1. first transition state in the aqueous cleavage of the B-O bond of B(OH)2-OSi(OH)3 (a cluster model of borosilicate glass) by acid hydrolysis with H3O⁺, 4 further explicit waters, etchant at 1 mol/L, associative path; at this point: B-O forms: B3LYP-D4/C-PCM B–O distance to the leaving group 1.390 angstrom, absolute value of the imaginary frequency 207 cm-1, B-O distance (forming bond) 2.053 angstrom, angle between the incoming and leaving groups at the reaction center 100 degrees
2. the second intermediate in the aqueous cleavage of the B-O bond of B(OH)2-OSi(OH)3 (a cluster model of borosilicate glass) by HF, 2 further explicit waters, etchant at 1 mol/L, associative path; at this point: adduct: B3LYP-D4/C-PCM B–O distance to the leaving group 1.623 angstrom, d(B–F) of the new bond 1.408 angstrom, angle between the newly formed bond and the leaving-group bond 103 degrees
3. the first transition state in the aqueous cleavage of the B-O bond of B(OH)2-OSi(OH)3 (a cluster model of borosilicate glass) by H3PO4, 4 further explicit waters, etchant at 1 mol/L, associative path; at this point: B-O forms: B3LYP-D4/C-PCM B–O distance to the leaving group 1.393 angstrom, absolute value of the imaginary frequency 188 cm-1, B-O distance (forming bond) 1.985 angstrom, angle between the incoming and leaving groups at the reaction center 96 degrees
4. second intermediate in the aqueous cleavage of the B-O bond of BF2-OSi(OH)3 (a cluster model of borosilicate glass) by H2F3⁻, 3 further explicit waters, etchant at 1 mol/L, associative path; at this point: adduct: B3LYP-D4/C-PCM B–O distance to the leaving group 1.529 angstrom
5. the second transition state in the aqueous cleavage of the B-O bond of B(OH)2-OPO(OH)2 (a cluster model of borophosphosilicate glass) by H3PO4, 3 further explicit waters, etchant at 1 mol/L, associative path; at this point: H transfer: B3LYP-D4/C-PCM B–O distance to the leaving group 1.500 angstrom, absolute value of the imaginary frequency 495 cm-1